Simulation summary

| formula | space group | system | functional | remark | result |
|---|---|---|---|---|---|
| SbCl5 | P21/c | - | r2SCAN+D3(BJ) | - | hole mass (harmonic mean over directions) 2.307 m_e |
| C2H5O3Re | P21/c | P = 6 GPa | rVV10 | doubtful | hole mass (harmonic mean over directions) 2.682 m_e |
| Pb2SnZnS4 | Pm | P = 2 GPa | DFT (LDA) | - | hole mass (harmonic mean over directions) 0.507 m_e |
| HfZr2SiO8 | Immm | - | DFT-PBEsol | - | hole mass (harmonic mean over directions) 1.728 m_e |
| RbHgTlCl6 | P312 | in the unit cell of CsHgTlCl6 | DFT-r2SCAN | doubtful | hole mass (harmonic mean over directions) 4.786 m_e |
| Ca2SOCl2 | C2 | - | rev-vdW-DF2 | doubtful | hole mass (harmonic mean over directions) 1.674 m_e |
| calcite-type MnCO3 | - | -2% [0001] uniaxial strain | DFT (LDA) | doubtful | hole mass (harmonic mean over directions) 2.839 m_e |
| Hg3Mg5S7Se | P3m1 | -1% biaxial strain in the (0001) plane | DFT-PBEsol | - | hole mass (harmonic mean over directions) 0.368 m_e; energy relative to the unstrained cell 1.434 meV/atom; mean in-plane stress, positive in tension -0.922 GPa |
| orthorhombic ZnGeN2 | Pna21 | - | PBEsol+D3(BJ) | - | hole mass (harmonic mean over directions) 0.512 m_e |
| KRhSe2 | R-3m | -1% [0001] uniaxial strain | mBJ | - | hole mass (harmonic mean over directions) 1.415 m_e |
| IrAuS4 | P2/m | (001) plane strained biaxially by +2.25% | DFT-PBEsol | - | hole mass (harmonic mean over directions) 0.687 m_e; energy relative to the unstrained cell 11.20 meV/atom; mean in-plane stress, positive in tension 4.207 GPa |
| Pt3PdS8 | R-3m | - | r2SCAN+D3(BJ) | doubtful | hole mass (harmonic mean over directions) 1.917 m_e |